CsMnF4 (space group P1, no. 1) | r2SCAN+U | energy of formation: -2.95 eV per atom
TaIrBe (space group Pnma) | r²SCAN | density: 15.87 g/cm³ | energy above competing phases: 44 meV/atom | cohesive energy: 6.92 eV/atom | states at Fermi level: 0.45 per eV per atom